Calculated properties

HSE06 gives Y16C7NS8 (#2) a ΔHf of -1.5 eV atom⁻¹.
r2SCAN predicts that the (311) facet of LuScRu2 (#225) has a surface formation energy of 1.9 J/m2.
r2SCAN gives the (0001) facet of HfBe2 (#191) a surface formation energy of 2.5 J/m2.
r2SCAN gives CdGeO3 ilmenite (R-3) a DOS effective mass of electrons mde of 0.23 mₑ, a hole density-of-states effective mass of 11.23 mₑ, a minimum energy separation to the next conduction band for states near the CBM of 4.20 eV, a minimum directional electron effective mass of 0.22 mₑ, an electron effective mass in the heaviest direction of 0.24 mₑ and an energy of the lowest opposite-spin conduction state above the conduction band minimum of 0.00 eV.
r2SCAN gives TiAu4 (I4/m) a largest atomic magnetic moment of 0.59 μB, a μ0M of 0.00 T, a Fermi-level spin polarization magnitude of 0.00 % and an energetic preference for ferromagnetism over the lowest-lying alternative ordering of -16 meV per magnetic atom.
r²SCAN+rVV10 gives La12MgNi6 (#204) an atomic volume of 28 Å3/atom.
r²SCAN+rVV10 gives a neutral Te vacancy in Ba2MnTe3 (Pnma) (Te-rich) an E_form of 4.0 eV.
r2SCAN gives MoPt5 (#65) an elastic shear modulus of 93 GPa and a Young's modulus of 251 GPa.
r2SCAN gives KP3O8 (#147) a density of 2.90 g cm⁻³, a formation energy with respect to competing phases of 11 meV atom⁻¹ and an atomization energy per atom of 5.06 eV atom⁻¹.
HSE06 gives TiSnO4 (#65) a theoretical smallest direct gap of 3.40 eV and a theoretical energy gap including spin-orbit interaction of 3.41 eV.
r²SCAN+rVV10 gives TlPm4Te3 (#65) a ΔHf of -1.4 eV atom⁻¹.
OFR2 gives Mn3FeCo4 (P4/mmm) a density of 8.42 g cm⁻³ and a density of states at the Fermi level of 0.65 per eV per atom.
r2SCAN gives Mn13Fe2 (P-1) a bulk modulus K of 84 GPa.
r2SCAN predicts that La3SiBr3 (#214) has a magnetization M of 0.0 μB per atom.
optB86b-vdW predicts that Sb2Te2S (#166) has a density of 5.93 g cm⁻³ and a formation energy with respect to competing phases of -8 meV atom⁻¹.
r2SCAN gives HT-TiPtGe (#62) a magnetization M of 0.0 μB per atom.
r²SCAN+rVV10, against HSE06's band edges predicts that Na at an interstitial site (Na_{i}) in 2H-GaS has a donor depth below Ec of 0.44 eV, an EA − EV of 1.97 eV and an ionisation energy of the defect's deepest level with respect to the closer band edge of 0.44 eV.
r²SCAN+rVV10 gives the (001) facet of double perovskite Ca3WO6 (remark: from the mean of two faces 1.0 eV apart; about 0.8 eV more on a face of like energy) an electron affinity (semilocal DFT) of 2.21 eV and an E_vac − E_VBM (semilocal DFT) of 5.84 eV.
r²SCAN+rVV10 gives Ba2Pd12Bi7 (#147) a density of 10.92 g cm⁻³, a formation energy with respect to competing phases of 40 meV atom⁻¹, an atomization energy per atom of 4.04 eV atom⁻¹ and a density of states at the Fermi level of 0.50 per eV per atom.
r²SCAN+rVV10 predicts that Sb2AsTe (#166) has a bulk modulus K of 66 GPa.
r2SCAN gives the (104) surface of ThCu2Ge2 (I4/mmm) a surface formation energy of 1.1 J/m2.
r2SCAN predicts that YThPd2 (Pmc21) has an elastic shear modulus of 24 GPa and a Young's modulus of 68 GPa.
HSE06 predicts that PtN2 (Pa-3) has a theoretical bandgap of 2.5 eV.
r2SCAN gives the (10-2) facet of Fe5Al4Si (#12) a work function of 4.7 eV.